DFT results

second intermediate in the aqueous cleavage of the Ge-Ge bond of Ge(OH)2F-GeH3 (a cluster model of germanium) by OH⁻, 3 further explicit waters, etchant at 1 mol/L, associative path; at this point: with the bond broken and a new group on the center | B3LYP-D4/C-PCM | Ge-Ge distance (bond to the leaving group): 4.239 Å
lone Ni adatom at a step of Ta(110) whose edge runs along a close-packed row | r²SCAN+rVV10 (remark: this method missed its lab check on barriers; the program warned about an electronic state; the slab's magnetism may be an artefact) | hopping barrier on the upper terrace: 0.515 eV | barrier for descending the step by a hop, from its upper edge: 1.235 eV | Ehrlich-Schwoebel barrier by a hop (descent saddle less terrace saddle): 0.815 eV | barrier for descending the step by exchange, from its upper edge: 0.748 eV | Ehrlich-Schwoebel barrier by exchange (descent saddle less terrace saddle): 0.327 eV
Al3Hf (#139), free-standing [110] nanowire (d = 0.97 nm), D0₂₂ phase, 24 atoms per 1D cell, Al18Hf6, 300 K, j ∥ wire axis | RPBE on rescaled r²SCAN geometries (remark: not checked against measurements) | ballistic conductance: 4.96 G₀ | ballistic conductance per cross-sectional area: 0.509 ×10¹⁵ S/m² | ratio to the bulk's ballistic conductance per area: 1.12 | ratio to the bulk's conductivity (at the same constant relaxation time): 0.473
bare Co(0001) surface, Cl atom (in ClMoO2; bonded to Mo) of the adsorbed product of the step MoO2Cl2 → MoO2Cl* + Cl*, at a coverage of 1.19/nm² | r²SCAN on r²SCAN+rVV10 geometries (remark: the product may have lower forms) | Bader charge of Cl (ground state): -0.53 e | Bader charge of Cl (with the core hole, counting its charge): 0.02 e | adsorbate's gain of Bader electrons with the core hole (which overstates the charge transfer): 0.79